Calculated properties

## Ca4LaSbAs2 (I4/mcm)
PBE results
formation energy from the elements: -1.0 eV/atom

## ScCo3B2 (P6/mmm)
r2SCAN results
largest atomic magnetic moment: 0.54 Bohr magnetons
spin polarization ratio at the Fermi energy (absolute value): 3 %

## ReNa4N3 (Cc)
r2SCAN results
net magnetization: 0.0 Bohr magnetons per atom

## Co3NaO4 (I-42m)
r2SCAN+U results
net magnetization: 0.2 Bohr magnetons per atom